When Cs2S2 (Immm) is measured, the density is 3.83 g/cm³. At the r²SCAN level, Cs₂S₂ in #71 shows a ρ_calc of 3.18 g/cc, an energy relative to competing phases of -53 meV per atom and a cohesive energy Ec of 2.95 eV per atom. According to r²SCAN, Y2SiI in P-3m1 has a ρ_calc of 4.70 g/cc, a cohesive energy Ec of 4.50 eV per atom and a Fermi-level density of states of 0.545 per eV per atom.